Simulation summary

Compound, Space group, System, Theory, Remark, Result
(0001) surface of β-Si₃N₄ bearing 6.0 NH₂ and 6.0 NH per square nanometer, -, "band of the antisymmetric N-H stretch of weakly hydrogen-bonded NH2 bonded to Si (one mode per cell) at the reacting site after the step N-H* + SiMe2(NMe2)2 → N-SiMe(NMe2)2* + CH4, simulation cell of 1.5 nm²", r2SCAN+rVV10, such values missed their lab check in r2SCAN+rVV10; the product may have lower forms, harmonic wavenumber 3583 cm-1; harmonic wavenumber with D in place of H 2639 cm-1
monoclinic hafnium oxide, P2₁/c, "W interstitial (Wᵢ), q = -3, S = 1/2, approximately C1 symmetry", r2SCAN on HSE06 geometries, this charge is never the stable one, net spin on all the Hf atoms 0.22 electrons; net spin on all the O atoms 0.33 electrons; net spin on all the W atoms 0.45 electrons